Computed values

At the MS-PBEl level, a neutral tellurium self-interstitial (Teᵢ) in Sc₄GaTe₂Se in P2/m (32-atom cell, from the pure elements) (remark: doubtful: it includes the strain energy of another functional's geometry) shows an E_f of 2.12 eV.

At the r2SCAN+SOC level, a neutral vacant antimony site (VSb) (site 1 of 3) in Sr₂AgCu₃Sb₄ in P-4m2 (30-atom cell, from the pure elements) (remark: doubtful: it includes the strain energy of another functional's geometry) shows an E_f of 0.50 eV.